According to PET-OMAD-S (machine-learned potential), Al₅AsTe₂Se₂ (space group Immm) (remark: doubtful: the cell and its end members may not have kept one structure) has a ΔH_mix relative to Al₅AsSe₄ (Immm) and Al₅AsTe₄ (Immm) of 16.12 meV/atom.